Computed values

[r2SCAN+rVV10] clean (110) facet of W, reaction HfCp2Cl2 → C10H9Cl2Hf* + H* (by C-H scission; HfCp2Cl2 = dichlorobis(cyclopentadienyl)hafnium) at a full inhibitor layer of butanethiol (bound by BuSH → C4H9* + S* + ½ H2; 2.7 per nm²), 1.48 nm² cell (remark: the inhibitors move aside, over an unknown barrier): reacting C-H distance at the transition state = 1.55 Å, reacting H-W distance at the transition state = 1.78 Å, reacting C-W distance at the transition state = 2.37 Å
[DD-RSH-CAM] h-boron nitride (P6_3/mmc), Y at the B position (Y_B): lowest stable charge = -1 e
[r2SCAN+rVV10] amorphous SiO2 with surface trimethylsilyloxy (2.1 nm⁻²) and OH (2.1 nm⁻²) species, band of the antisymmetric Si-O stretch of O bonded to two Si (the 2nd highest in wavenumber of 3 such; one mode per cell), 1.5 nm² cell (remark: not checked against measurements; one small patch, and a learned potential made the glass): infrared intensity (per cell, field normal to the surface) = 200 km/mol
[DFT-r2SCAN] HfO2 in the tetragonal P42/nmc phase with 3.12% tin substitution on the cation sublattice, stress-free, one quasi-random Hf31SnO64 cell (remark: not checked against measurements; the atoms moved further after the cell was relaxed, which leaves some stress): mean optical permittivity = 4.71